Crystal; Symmetry; System; Method; Remark; Maximum local spin moment [Bohr magnetons]
Li8TeSe3O16; P2; neutral Li vacancy (site 3 of 5), 28-atom cell; DFT (PBEsol); doubtful: the cell, or its vacuum, may be too small for this result; 0.403
Mg2VI6; No. 162; neutral antisite I on the Mg sublattice (I_Mg), cell size N_atoms = 27; HISS; -; 2.825
Mg2C; Fm-3m; Sn substituting for Mg, 1 in 32; MN15-L; -; 0.082
MoNCl3; No. 2; neutral N monovacancy (VN) (site 2 of 2), cell size N_atoms = 40; rVV10; doubtful: the result may have an error that comes from the set-up or the analysis; 0.672
CuPtF6; No. 2; -; PBEsol+U; -; 0.774
Yb2MnS4 thiospinel; -; neutral Yb monovacancy (VYb), cell size N_atoms = 28; DFT (PBEsol); -; 3.434
RbCrCl3(100) surface; No. 15; thickness t = 12.0 Å; vdW-DF2; not the ground state; 3.834
Rb2FeI4; No. 4; -; r2SCAN meta-GGA; -; 3.512